Simulation summary

Compound & Space group & Theory & Result \\
\hline
rhombohedral NpTlNa2Br6 & R3 & r2SCAN+U & magnetic moment 0.4 μ_B/atom \\
triclinic C12H40As2Mn3N8S8 & P-1 & r2SCAN+rVV10 & N–H nearest-neighbor distance 1.02 angstrom; H–C nearest-neighbor distance 1.09 angstrom; As–S nearest-neighbor distance 2.14 angstrom; N–Mn nearest-neighbor distance 2.19 angstrom \\
orthorhombic Al5Pd4Y2 & Fmmm & r²SCAN & density of states at the Fermi level 0.29 per eV per atom \\
HfMoAl6 & P4/mmm & r²SCAN & real part of the relative permittivity at 633 nm 7.7; ε_2 at 633 nm 25 \\
Li2ZrGeTe4 & P2/m & r2SCAN+rVV10 & electric field gradient (EFG) V_zz at zirconium nuclei -4.37 ×10²¹ V/m²; quadrupole asymmetry parameter for zirconium 0.38; Zr NQCC (absolute value) 18.6 MHz; highest Zr NQR frequency 5.43 MHz; electric field gradient (EFG) V_zz at germanium nuclei 1.87 ×10²¹ V/m²; quadrupole asymmetry parameter for germanium 0.18 \\
cubic SnCu3Ba4O9 & Pm-3n & r2SCAN+U & tin 5p occupation number per atom 0.9; centroid of the occupied Sn 5p PDOS (E_VBM = 0) -4.46 eV; oxygen 2p occupation number per atom 5.3; centroid of the occupied O 2p PDOS (E_VBM = 0) -2.13 eV \\
orthorhombic Pd5Te & Cmmm & r²SCAN & interband imaginary permittivity ε″ at 3 eV 11; interband imaginary permittivity ε″ at 5 eV 5.5 \\
tetragonal FeUGeN & P4/nmm & r²SCAN & CIE L* 73; CIELAB a* 0.00; yellowness (b*) 0.00; CIELAB chroma 0.00 \\
orthorhombic Co2(AsO4)(OH) (cobalt hydroxyarsenate) & Pnnm & r2SCAN+U & H–O nearest-neighbor distance 0.97 angstrom; As–O nearest-neighbor distance 1.69 angstrom; Co–O nearest-neighbor distance 2.00 angstrom \\
cubic Rb3AsS4 (rubidium tetrathioarsenate) & I-43m & r2SCAN+rVV10 & volume per atom 31 A^3/atom \\
tetragonal Pb3Sr2 & P4/mbm & r²SCAN & G-modulus 15.4 GPa; Young's modulus E 40.2 GPa; Poisson ratio 0.31; mass density 7.58 g/cc; K 34.5 GPa; universal anisotropy index (5G_V/G_R + K_V/K_R − 6) 1.4 \\
orthorhombic NiY2 & Pnma & r²SCAN & formation energy per atom -0.2 eV per atom \\
C16H8F6 & C2/c & r2SCAN+rVV10 shifted to the HSE06 gap & optical absorption edge at 1 μm⁻¹ (direct transitions only) 4.06 eV; calculated blueshift of the absorption onset from the bandgap 0.00 eV; optical absorption edge at 10 μm⁻¹ (direct transitions only) 4.19 eV; direct optical absorption coefficient α at λ = 589 nm 0.00 per μm; maximum theoretical PV efficiency for a 0.5-micrometer-thick absorber (direct absorption only) 0.0 % \\
Cs2CdMnBr6 & R-3m & r2SCAN+U+rVV10 & Weiss constant θ -20 K \\
monoclinic NpKRb2F6 & P2_1/c & r2SCAN+U & Np–F nearest-neighbor distance 2.31 angstrom; K–F nearest-neighbor distance 2.62 angstrom; Rb–F nearest-neighbor distance 2.79 angstrom \\
tetragonal PdNiLaSb2 & P4/nmm & r²SCAN & lanthanum 5d occupation number per atom 2.2; band center ε_5d − E_F of occupied La states -2.48 eV; lanthanum 4f occupation number per atom 0.2; band center ε_4f − E_F of occupied La states -1.71 eV; nickel 3d occupation number per atom 9.0; band center ε_3d − E_F of occupied Ni states -1.69 eV \\
tetragonal Pd6ZrSb & P4/mmm & r²SCAN & zirconium 4d occupation number per atom 2.7; band center ε_4d − E_F of occupied Zr states -3.38 eV; palladium 4d occupation number per atom 9.3; band center ε_4d − E_F of occupied Pd states -3.23 eV; antimony 5s occupation number per atom 1.6; band center ε_5s − E_F of occupied Sb states -10.14 eV \\
Rb3(AsF6)Cl2 & C2/m & r²SCAN & band gap E_g neglecting spin-orbit coupling (r2SCAN) 4.04 eV \\
orthorhombic Ca3TeS2 & Immm & r2SCAN+rVV10 & formation energy per atom -2.2 eV per atom \\
orthorhombic InBaF5 & Immm & r²SCAN & E_above_hull 81 meV/atom; atomization energy per atom 4.63 eV per atom; mass density 4.09 g/cc \\
rhombohedral Zn2AuCu2Ti2 & R-3m & r²SCAN & electric field gradient (EFG) V_zz at titanium nuclei -0.83 ×10²¹ V/m²; quadrupole asymmetry parameter for titanium 0.39; Ti NQCC (absolute value) 4.96 MHz; highest Ti NQR frequency 1.05 MHz; electric field gradient (EFG) V_zz at copper nuclei 1.24 ×10²¹ V/m²; quadrupole asymmetry parameter for copper 0.20 \\
orthorhombic Cr2MoC & Cmcm & r²SCAN & density of states at the Fermi level 0.67 per eV per atom \\
monoclinic Ga2Zn6Mn & C2/m & r²SCAN & elastic modulus c11 148 GPa; elastic modulus c12 53.4 GPa; elastic modulus c13 49.7 GPa; elastic modulus c22 149 GPa; elastic modulus c23 47.8 GPa; elastic modulus c33 145 GPa \\
monoclinic AuNiCa4 & C2/c & r²SCAN & modulus of the Ni atomic spin moment with SO coupling 0.21 Bohr magnetons \\